Computed values

manganese scandium nitride MnScN₂ (C2/m)
functional: r2SCAN meta-GGA
remark: the magnetic order is undecided
net magnetic moment: 0.00 μB/atom